Calculated properties

When the surface reaction between RhCl₃* and BH₂* giving RhCl₂* and BH₂Cl* on rhodium (111) is calculated with harmonic transition-state theory on r2SCAN+rVV10//rev-vdW-DF2 (remark: the same calculation in rev-vdW-DF2 missed its lab check on barriers; the slab's lower magnetic state isn't used), the log10 of the forward rate constant in site⁻¹ s⁻¹ at 200 °C and unit coverages is 7.1, the log10 of the forward rate constant in site⁻¹ s⁻¹ at 300 °C and unit coverages is 7.9, the log10 of the forward rate constant in site⁻¹ s⁻¹ at 400 °C and unit coverages is 8.6 and the log10 of the reverse rate constant in s⁻¹ at 300 °C, per site at unit coverages is 8.8.

When the reaction WO2* → WO* + O* on W(110) is calculated with harmonic transition-state theory on rev-vdW-DF2 (remark: this method missed its lab check on barriers), the log₁₀ of the forward rate constant kf (s⁻¹) at 200 °C is 3.4, the log₁₀ of the forward rate constant kf (s⁻¹) at 300 °C is 5.0, the log₁₀ of the forward rate constant kf (s⁻¹) at 400 °C is 6.2, the log10 of the reverse rate constant in s⁻¹ at 300 °C, per site at unit coverages is 6.8 and the log10 of the reaction probability per incident gas molecule at 300 °C is 0.0.

When the bond scission of adsorbed CH₃N that gives CH₃* and N* on molybdenum (111) is calculated with harmonic transition-state theory on rev-vdW-DF2 (remark: this method missed its lab check on barriers), the log₁₀ of the forward rate constant kf (s⁻¹) at 200 °C is 2.6, the log₁₀ of the forward rate constant kf (s⁻¹) at 300 °C is 4.4, the log₁₀ of the forward rate constant kf (s⁻¹) at 400 °C is 5.7 and the log10 of the reverse rate constant in s⁻¹ at 300 °C, per site at unit coverages is -1.9.

We ran harmonic transition-state theory on rev-vdW-DF2 on Cl atom transfer from adsorbed SiClCH₃ to the Si-terminated (112) surface of tetragonal WSi₂, leaving SiCH₃* (remark: this method missed its lab check on barriers) and found that its log₁₀ of the forward rate constant kf (s⁻¹) at 200 °C is 9.2, its log₁₀ of the forward rate constant kf (s⁻¹) at 300 °C is 9.8, its log₁₀ of the forward rate constant kf (s⁻¹) at 400 °C is 10.2 and its log10 of the reverse rate constant in s⁻¹ at 300 °C, per site at unit coverages is 7.2.

When CHOH(a) → COH(a) + H(a) on NiSi(111)-Ni/Si is calculated with harmonic transition-state theory on optB88-vdW//rev-vdW-DF2 (remark: the same calculation in rev-vdW-DF2 missed its lab check on barriers), the log₁₀ of the forward rate constant kf (s⁻¹) at 200 °C is 4.3, the log₁₀ of the forward rate constant kf (s⁻¹) at 300 °C is 5.9, the log₁₀ of the forward rate constant kf (s⁻¹) at 400 °C is 7.1 and the log10 of the reverse rate constant in s⁻¹ at 300 °C, per site at unit coverages is 6.0.

When CH₂N(a) → CH₂(a) + N(a) on the (110) face of CsCl-prototype RuSi terminated by both Ru and Si is calculated with harmonic transition-state theory on RPBE//rev-vdW-DF2, the log₁₀ of the forward rate constant kf (s⁻¹) at 200 °C is -9.0, the log₁₀ of the forward rate constant kf (s⁻¹) at 300 °C is -5.1, the log₁₀ of the forward rate constant kf (s⁻¹) at 400 °C is -2.4 and the log10 of the reverse rate constant in s⁻¹ at 300 °C, per site at unit coverages is 3.7.

When the reaction Pt(cyclo[CCHCHCHCH])(CH3)3* → Pt(CH3)3* + cyclo[CCHCHCHCH]* on Si-terminated PtSi(011) (axes b < a < c) is calculated with harmonic transition-state theory on rev-vdW-DF2 (remark: this method missed its lab check on barriers), the log₁₀ of the forward rate constant kf (s⁻¹) at 200 °C is 5.9, the log₁₀ of the forward rate constant kf (s⁻¹) at 300 °C is 7.3, the log₁₀ of the forward rate constant kf (s⁻¹) at 400 °C is 8.3 and the log10 of the reverse rate constant in s⁻¹ at 300 °C, per site at unit coverages is 1.2.

We ran harmonic transition-state theory on rev-vdW-DF2 on the fragmentation of adsorbed CH₃NH into CH₃ and NH adspecies on Si-terminated NiSi₂(111) (remark: this method missed its lab check on barriers) and found that its log₁₀ of the forward rate constant kf (s⁻¹) at 200 °C is -13.9, its log₁₀ of the forward rate constant kf (s⁻¹) at 300 °C is -9.2, its log₁₀ of the forward rate constant kf (s⁻¹) at 400 °C is -6.0 and its log10 of the reverse rate constant in s⁻¹ at 300 °C, per site at unit coverages is -8.4.

When dissociation of H from adsorbed BH₂OC(CF₃)(CHC(CF₃)(O)), leaving BHOC(CF₃)(CHC(CF₃)(O))* with H* also adsorbed, at Ir(111) is calculated with harmonic transition-state theory on optB88-vdW//rev-vdW-DF2 (remark: the same calculation in rev-vdW-DF2 missed its lab check on barriers; a bond is so stretched that an adsorbate may be little more than its pieces; the saddle has no imaginary mode on a rigid slab; the barrier may be too low, as DFT didn't follow the whole path; the barrier may be far too high, as the path may not begin at the reactant's lowest pose), the log₁₀ of the forward rate constant kf (s⁻¹) at 200 °C is 9.0, the log₁₀ of the forward rate constant kf (s⁻¹) at 300 °C is 9.6 and the log₁₀ of the forward rate constant kf (s⁻¹) at 400 °C is 10.1.

When HN(CH₃)₂(a) → N(CH₃)₂(a) + H(a) on HfN(100)-Hf/N is calculated with harmonic transition-state theory on RPBE//rev-vdW-DF2 (remark: the program warned about an electronic state), the log₁₀ of the forward rate constant kf (s⁻¹) at 200 °C is 4.3, the log₁₀ of the forward rate constant kf (s⁻¹) at 300 °C is 5.9, the log₁₀ of the forward rate constant kf (s⁻¹) at 400 °C is 7.0, the log10 of the reverse rate constant in s⁻¹ at 300 °C, per site at unit coverages is -3.1 and the log10 of the reaction probability per incident gas molecule at 300 °C is -8.4.

We ran harmonic transition-state theory on r2SCAN+rVV10//rev-vdW-DF2 on Rh(PF₃)₃* → Rh(PF₃)₂* + PF₃* on Si-terminated RhSi(011) (MnP-type, b < a < c) (remark: the same calculation in rev-vdW-DF2 missed its lab check on barriers) and found that its log₁₀ of the forward rate constant kf (s⁻¹) at 200 °C is 4.3, its log₁₀ of the forward rate constant kf (s⁻¹) at 300 °C is 5.7, its log₁₀ of the forward rate constant kf (s⁻¹) at 400 °C is 6.7 and its log10 of the reverse rate constant in s⁻¹ at 300 °C, per site at unit coverages is 2.9.

We ran harmonic transition-state theory on optB88-vdW//rev-vdW-DF2 on the bond scission of adsorbed CH₃CH₂CH₃ that gives CH₃CH₂CH₂* and H* on ruthenium (101̄5) (remark: the same calculation in rev-vdW-DF2 missed its lab check on barriers) and found that its log₁₀ of the forward rate constant kf (s⁻¹) at 200 °C is 7.9, its log₁₀ of the forward rate constant kf (s⁻¹) at 300 °C is 8.7, its log₁₀ of the forward rate constant kf (s⁻¹) at 400 °C is 9.2, its log10 of the reverse rate constant in s⁻¹ at 300 °C, per site at unit coverages is 5.3 and its log10 of the reaction probability per incident gas molecule at 300 °C is -1.6.

We ran harmonic transition-state theory on RPBE//rev-vdW-DF2 on AlH(CH₃)₂(ads) + TiF₄(ads) → AlH(CH₃)₂F(ads) + TiF₃(ads) on Al-terminated γ-TiAl(110) and found that its log10 of the forward rate constant in site⁻¹ s⁻¹ at 200 °C and unit coverages is 6.5, its log10 of the forward rate constant in site⁻¹ s⁻¹ at 300 °C and unit coverages is 7.7 and its log10 of the forward rate constant in site⁻¹ s⁻¹ at 400 °C and unit coverages is 8.6.

We ran harmonic transition-state theory on r2SCAN+rVV10//rev-vdW-DF2 on the dissociation of adsorbed Cp into cyclo[CCHCHCHCH]* and H* on the Al/Rh-terminated RhAl(110) surface (remark: the same calculation in rev-vdW-DF2 missed its lab check on barriers) and found that its log₁₀ of the forward rate constant kf (s⁻¹) at 200 °C is 3.9, its log₁₀ of the forward rate constant kf (s⁻¹) at 300 °C is 5.5, its log₁₀ of the forward rate constant kf (s⁻¹) at 400 °C is 6.7 and its log10 of the reverse rate constant in s⁻¹ at 300 °C, per site at unit coverages is 8.7.

We ran harmonic transition-state theory on r2SCAN+rVV10//rev-vdW-DF2 on the reaction MoF6* + SiH3* → MoF5* + SiH3F* on Si-terminated hexagonal MoSi2(10-11) (remark: the same calculation in rev-vdW-DF2 missed its lab check on barriers; the surface itself rearranges; only an estimate, as no saddle converged; further bonds break past the saddle) and found that its log10 of the forward rate constant in site⁻¹ s⁻¹ at 200 °C and unit coverages is -12.9, its log10 of the forward rate constant in site⁻¹ s⁻¹ at 300 °C and unit coverages is -8.5, its log10 of the forward rate constant in site⁻¹ s⁻¹ at 400 °C and unit coverages is -5.4 and its log10 of the reverse rate constant in s⁻¹ at 300 °C, per site at unit coverages is -9.0.

We ran harmonic transition-state theory on optB88-vdW//rev-vdW-DF2 on CHCHCC* → CHCCC* + H* on the Al-terminated Al₃Ta(110) surface (remark: the same calculation in rev-vdW-DF2 missed its lab check on barriers; the surface itself rearranges) and found that its log₁₀ of the forward rate constant kf (s⁻¹) at 200 °C is -6.9, its log₁₀ of the forward rate constant kf (s⁻¹) at 300 °C is -3.4, its log₁₀ of the forward rate constant kf (s⁻¹) at 400 °C is -1.0 and its log10 of the reverse rate constant in s⁻¹ at 300 °C, per site at unit coverages is 6.7.

We ran harmonic transition-state theory on r2SCAN+rVV10//rev-vdW-DF2 on the reaction Ni(EtCp)* → Ni* + (EtCp)* on Ni(111) (remark: the same calculation in rev-vdW-DF2 missed its lab check on barriers; the saddle has no imaginary mode on a rigid slab; DFT didn't follow the whole path) and found that its log₁₀ of the forward rate constant kf (s⁻¹) at 200 °C is 5.8, its log₁₀ of the forward rate constant kf (s⁻¹) at 300 °C is 6.9, its log₁₀ of the forward rate constant kf (s⁻¹) at 400 °C is 7.7 and its log10 of the reverse rate constant in s⁻¹ at 300 °C, per site at unit coverages is 9.9.

When the reaction TiCpCl3* + H* → TiCpCl2* + HCl* on Si-terminated C54-TiSi2(111) is calculated with harmonic transition-state theory on optB88-vdW//rev-vdW-DF2 (remark: the same calculation in rev-vdW-DF2 missed its lab check on barriers; only an estimate, as no saddle converged), the log10 of the forward rate constant in site⁻¹ s⁻¹ at 200 °C and unit coverages is 1.1, the log10 of the forward rate constant in site⁻¹ s⁻¹ at 300 °C and unit coverages is 3.1, the log10 of the forward rate constant in site⁻¹ s⁻¹ at 400 °C and unit coverages is 4.4 and the log10 of the reverse rate constant in s⁻¹ at 300 °C, per site at unit coverages is 9.4.

When the reaction NiCl2* + SiH3* → NiCl* + SiH3Cl* on Ni-terminated δ-Ni2Si(100) (axes b < a < c) is calculated with harmonic transition-state theory on r2SCAN+rVV10//rev-vdW-DF2 (remark: the same calculation in rev-vdW-DF2 missed its lab check on barriers; further bonds break past the saddle), the log10 of the forward rate constant in site⁻¹ s⁻¹ at 200 °C and unit coverages is -0.3, the log10 of the forward rate constant in site⁻¹ s⁻¹ at 300 °C and unit coverages is 2.0, the log10 of the forward rate constant in site⁻¹ s⁻¹ at 400 °C and unit coverages is 3.7 and the log10 of the reverse rate constant in s⁻¹ at 300 °C, per site at unit coverages is 5.9.

We ran harmonic transition-state theory on optB88-vdW//rev-vdW-DF2 on decomposition of adsorbed Co(PF₃)₃ to adsorbed Co(PF₃)₂ and adsorbed PF₃ on Al/Co-terminated CoAl(110) (remark: the same calculation in rev-vdW-DF2 missed its lab check on barriers; the program warned about an electronic state; the barrier may be far too high, as the path may not begin at the reactant's lowest pose; only an estimate, as no saddle converged) and found that its log₁₀ of the forward rate constant kf (s⁻¹) at 200 °C is 8.6, its log₁₀ of the forward rate constant kf (s⁻¹) at 300 °C is 9.3, its log₁₀ of the forward rate constant kf (s⁻¹) at 400 °C is 9.8 and its log10 of the reverse rate constant in s⁻¹ at 300 °C, per site at unit coverages is 3.7.

We ran harmonic transition-state theory on r2SCAN+rVV10//rev-vdW-DF2 on CH₃CH₂CH₂CH₃(a) → CH₃CH₂CH₂CH₂(a) + H(a) on TiN(100)-N/Ti (remark: the same calculation in rev-vdW-DF2 missed its lab check on barriers) and found that its log₁₀ of the forward rate constant kf (s⁻¹) at 200 °C is -2.9, its log₁₀ of the forward rate constant kf (s⁻¹) at 300 °C is -0.4, its log₁₀ of the forward rate constant kf (s⁻¹) at 400 °C is 1.4, its log10 of the reverse rate constant in s⁻¹ at 300 °C, per site at unit coverages is 6.7 and its log10 of the reaction probability per incident gas molecule at 300 °C is -11.7.

When H₂O(a) → OH(a) + H(a) on NiAl(110)-Al/Ni is calculated with harmonic transition-state theory on optB88-vdW//rev-vdW-DF2 (remark: the same calculation in rev-vdW-DF2 missed its lab check on barriers), the log₁₀ of the forward rate constant kf (s⁻¹) at 200 °C is 8.1, the log₁₀ of the forward rate constant kf (s⁻¹) at 300 °C is 8.8, the log₁₀ of the forward rate constant kf (s⁻¹) at 400 °C is 9.3, the log10 of the reverse rate constant in s⁻¹ at 300 °C, per site at unit coverages is 3.9 and the log10 of the reaction probability per incident gas molecule at 300 °C is -1.9.

We ran harmonic transition-state theory on RPBE//rev-vdW-DF2 on loss of a C atom from CHCHC* to give C₂H₂* + C* on an Al-terminated θ-CuAl₂(001) slab and found that its log₁₀ of the forward rate constant kf (s⁻¹) at 200 °C is 0.0, its log₁₀ of the forward rate constant kf (s⁻¹) at 300 °C is 2.2, its log₁₀ of the forward rate constant kf (s⁻¹) at 400 °C is 3.8 and its log10 of the reverse rate constant in s⁻¹ at 300 °C, per site at unit coverages is 6.2.

When the reaction ScBr3* + H* → ScBr2* + HBr* on Al/Sc-terminated Al3Sc(111) is calculated with harmonic transition-state theory on RPBE//rev-vdW-DF2 (remark: no saddle, and the path may rise further), the log10 of the forward rate constant in site⁻¹ s⁻¹ at 200 °C and unit coverages is -11.0, the log10 of the forward rate constant in site⁻¹ s⁻¹ at 300 °C and unit coverages is -6.4 and the log10 of the forward rate constant in site⁻¹ s⁻¹ at 400 °C and unit coverages is -3.2.